DFT results

With SevenNet-l3i5 (machine-learned potential), we obtain for ordered Ca3Sn0.5Ge0.5O (P4/mmm, #123) (-1.2% (001) biaxial strain) an E_strain of 2.216 meV per atom and a direction-averaged in-plane stress σip (positive for tension) of -1.377 GPa.
With RPBE, we obtain for ScInAl2O6 (R3) (+1% biaxial strain in the (11-20) plane) an E_strain of 1.860 meV per atom and a direction-averaged in-plane stress σip (positive for tension) of 2.807 GPa.